[harmonic transition-state theory on r2SCAN+rVV10//rev-vdW-DF2] decomposition of surface-bound RhCl(CO)2 to surface-bound Rh(CO)2 and Cl on Rh(211) already carrying 5.6 Cl adatoms per nm², surface cell area 1.07 nm² (remark: the same calculation in rev-vdW-DF2 missed its lab check on clean surfaces' barriers; the layer rearranges into a higher form than its reference, and a lower one may exist; no saddle, and the path may rise further; the slab's lower magnetic state isn't used; may be too fast, as any rise to the separated fragments isn't counted): log10 of the forward rate constant in s⁻¹ at 200 °C = 9.1, log10 of the forward rate constant in s⁻¹ at 300 °C = 9.7, log10 of the forward rate constant in s⁻¹ at 400 °C = 10.1
[harmonic transition-state theory on rev-vdW-DF2] the reaction Ir(CH2CHCHCH2)(Cp)* + O* → Ir(CH2CHCHCH2)* + cyclo[CH(O)CHCHCHCH]* on Ir(211) (remark: this method missed its lab check on barriers; the path may rise further; a lower minimum lies just before the saddle; only an estimate, as no saddle converged): log10(kf/s⁻¹) at 200 °C, per site at unit coverages = -10.7, log10(kf/s⁻¹) at 300 °C, per site at unit coverages = -6.6, log10(kf/s⁻¹) at 400 °C, per site at unit coverages = -3.7
[harmonic transition-state theory on RPBE//rev-vdW-DF2] decomposition of surface-bound RuF5 to surface-bound RuF4 and F on Ru(0001) with 5.9 coadsorbed CH3 per nm², surface cell area 1.02 nm² (remark: may be too fast, as any rise to the separated fragments isn't counted): log10 of the forward rate constant in s⁻¹ at 200 °C = 6.6, log10 of the forward rate constant in s⁻¹ at 300 °C = 7.7, log10 of the forward rate constant in s⁻¹ at 400 °C = 8.5, log10(sr) at 300 °C, with sr the reactive sticking coefficient without blocking by the layer = 0.0
[harmonic transition-state theory on rev-vdW-DF2] reaction MoCp2Cl2* + O* → Mo(cyclo[CCHCHCHCH])CpCl2* + OH* on Mo(110) precovered with 9.1 O per nm², surface cell area 1.75 nm² (remark: this method missed its lab check on clean surfaces' barriers; the barrier may be far too high, as the path may not begin at the reactant's lowest pose; may be too fast, as any rise to the separated fragments isn't counted): log10(kf/s⁻¹) at 200 °C, per site at unit coverages = -2.1, log10(kf/s⁻¹) at 300 °C, per site at unit coverages = 0.6, log10(kf/s⁻¹) at 400 °C, per site at unit coverages = 2.5